Calculated properties

Formula	Space group	System	Method	Remark	Result
monoclinic Mn2O7Ta2	C2/m, No. 12	substitutional P impurity at the Ta site (P_Ta), 1 in 6	r2SCAN+rVV10	not the ground state	total spin magnetic moment of the cell 30 μB; maximum atom-resolved spin moment 4.373 μB
NiTa2O6	P42/mnm	Ag substituting for Ta, 25% Ag	WC	doubtful: the moment doesn't fit the electron count, so bands are partly filled on this k-mesh	total spin magnetic moment of the cell 1.198 μB; maximum atom-resolved spin moment 0.776 μB
monoclinic zirconium trisulfide	P21/m, No. 11	substitutional Y impurity at the Zr site (Y_Zr), 1 in 8	r2SCAN+D3(BJ)	-	total spin magnetic moment of the cell 0.997 μB; maximum atom-resolved spin moment 0.079 μB
TiGeO4	Pmmm	N substituting for O (next to 3 Ge), 12.5% N	v2-sregTM	-	total spin magnetic moment of the cell 1 μB; maximum atom-resolved spin moment 0.586 μB
beta-copper tetraborate	-	substitutional Al impurity at the B site (Al_B) (site 2 of 2), 1 in 16	SOGGA	-	total spin magnetic moment of the cell 4 μB; maximum atom-resolved spin moment 0.649 μB
BrCaO	-	substitutional Se impurity at the Br site (Se_Br) in a sheet, 1 in 8	r2SCAN+rVV10	-	total spin magnetic moment of the cell 1 μB; maximum atom-resolved spin moment 0.690 μB
rhombohedral Ba2ClN	R-3m, No. 166	substitutional Te impurity at the Cl site (Te_Cl), 1 in 7	DD-PBE0	-	total spin magnetic moment of the cell 1 μB; maximum atom-resolved spin moment 0.177 μB
cubic AlAuHf	F-43m, No. 216	neutral Al-on-Au antisite defect (Al_Au), 48-atom cell	WC	doubtful: the moment doesn't fit the electron count, so bands are partly filled on this k-mesh	total spin magnetic moment of the cell 1.012 μB; maximum atom-resolved spin moment 0.084 μB
Na3MoCl6	P-31c	neutral Na vacancy (site 1 of 2), 40-atom cell	PBEsol	-	total spin magnetic moment of the cell 11 μB; maximum atom-resolved spin moment 2.151 μB
HfZrO4	I41/amd	neutral Zr vacancy, 24-atom cell	r2SCAN	-	total spin magnetic moment of the cell 4.001 μB; maximum atom-resolved spin moment 0.436 μB
tetragonal CdSSe4Zn4	I-4m2, No. 119	neutral H in an interstitial position (H_i), 30-atom cell	r2SCAN	-	total spin magnetic moment of the cell 0.969 μB; maximum atom-resolved spin moment 0.118 μB
monoclinic Cd2CuGaS4	Cm, No. 8	neutral Cd-on-Ga antisite defect (Cd_Ga), 32-atom cell	HISS	doubtful	total spin magnetic moment of the cell 1 μB
rhombohedral Ag2BiCl6Tl	R3, No. 146	neutral vacant Ag site (Va_Ag) (site 2 of 2), 30-atom cell	LDA	doubtful	total spin magnetic moment of the cell 0.351 μB; maximum atom-resolved spin moment 0.051 μB
orthorhombic strontium thioaluminate	Cccm, No. 66	substitutional Sn impurity at the Al site (Sn_Al), 1 in 12	PBEsol	-	total spin magnetic moment of the cell 1 μB; maximum atom-resolved spin moment 0.183 μB
chalcopyrite cadmium germanium phosphide	-	substitutional vanadium impurity at the Cd site, 25% V	r2SCAN+D3(BJ)-ATM	-	total spin magnetic moment of the cell 3 μB; maximum atom-resolved spin moment 2.260 μB
rhombohedral CoCs2F6Na	R-3m, No. 166	substitutional Ca impurity at the Na site (Ca_Na), 1 in 4	r2SCAN+rVV10	doubtful: the cell isn't fully relaxed	total spin magnetic moment of the cell 15 μB; maximum atom-resolved spin moment 3.185 μB
NaCl-type manganese mononitride	-	substitutional Pb impurity at the Mn site (Pb_Mn), 1 in 16	r2SCAN	not the ground state; doubtful	total spin magnetic moment of the cell 56.81 μB
rhombohedral InIrMg2O6	R3, No. 146	neutral vacant Mg site (Va_Mg) (site 2 of 2), 40-atom cell	vdW-DF-cx	not the ground state; doubtful: the moment doesn't fit the electron count, so bands are partly filled on this k-mesh	total spin magnetic moment of the cell 6.752 μB; maximum atom-resolved spin moment 1.122 μB
rhombohedral Al2Se6Zn3	R3, No. 146	substitutional Sn impurity at the Al site (Sn_Al) (site 1 of 2), 1 in 8	r2SCAN	-	total spin magnetic moment of the cell 1 μB; maximum atom-resolved spin moment 0.176 μB
tetragonal BaCu4O4	P4/nbm, No. 125	substitutional Rb impurity at the Ba site (Rb_Ba), 1 in 4	HSEsol	-	total spin magnetic moment of the cell 9 μB; maximum atom-resolved spin moment 0.447 μB
trigonal C6Mn2N6Ru	P-31m, No. 162	neutral H in an interstitial position (H_i), 30-atom cell	r2SCAN	-	total spin magnetic moment of the cell 1 μB; maximum atom-resolved spin moment 4.401 μB
pyrite-type magnesium peroxide	-	substitutional Y impurity at the Mg site (Y_Mg), 1 in 16	MN15-L	-	total spin magnetic moment of the cell 1 μB; maximum atom-resolved spin moment 0.103 μB
trigonal Hf2S3Se	P3m1, No. 156	neutral vacant S site (Va_S) (site 3 of 3), 24-atom cell	r2SCAN+D3(BJ)	doubtful: the moment doesn't fit the electron count, so bands are partly filled on this k-mesh	total spin magnetic moment of the cell 1.337 μB; maximum atom-resolved spin moment 0.192 μB
In3AlAs2Sb2	P1	neutral In vacancy (site 1 of 3), 32-atom cell	r2SCAN0	-	total spin magnetic moment of the cell 1 μB; maximum atom-resolved spin moment 0.172 μB
hexagonal Mo3O8Zn2	P63mc, No. 186	substitutional Cr impurity at the Zn site (Cr_Zn) (4-fold site), 1 in 4	r2SCAN	doubtful: this method may have relaxed the cell to another structure than the given one	total spin magnetic moment of the cell 3.994 μB; maximum atom-resolved spin moment 2.535 μB
monoclinic AgO2Sr	C2/m, No. 12	substitutional Pt impurity at the Ag site (Pt_Ag) (10-fold site), 1 in 6	BLYP	-	total spin magnetic moment of the cell 1 μB; maximum atom-resolved spin moment 0.500 μB
monoclinic Cl2Mn2S	C2/m, No. 12	substitutional Cr impurity at the Mn site (Cr_Mn), 1 in 12	r2SCAN+rVV10	-	total spin magnetic moment of the cell 1 μB; maximum atom-resolved spin moment 4.470 μB
monoclinic Al3Ga4N8Sc	Cm, No. 8	substitutional Zn impurity at the Ga site (Zn_Ga) (site 4 of 4), 1 in 8	PBEsol	doubtful	total spin magnetic moment of the cell 0.104 μB; maximum atom-resolved spin moment 0.029 μB
SrAl2P2	P63/mmc	Si substituting for Al, 1 in 12	r2SCAN	doubtful	total spin magnetic moment of the cell 0.251 μB; maximum atom-resolved spin moment 0.023 μB
monoclinic CaLa2O6Ru	P21/c, No. 14	neutral Ca-on-Ru antisite defect (Ca_Ru), 40-atom cell	r2SCAN+D3(BJ)	-	total spin magnetic moment of the cell 8 μB; maximum atom-resolved spin moment 1.698 μB
In2S3	I41/amd	As substituting for S (site 1 of 3), 1 in 24	LDA	doubtful	total spin magnetic moment of the cell 0.330 μB; maximum atom-resolved spin moment 0.164 μB
rhombohedral AlCr2O6Sc	R3, No. 146	neutral Li in an interstitial position (Li_i), 40-atom cell	MGGAC	-	total spin magnetic moment of the cell 23 μB; maximum atom-resolved spin moment 2.856 μB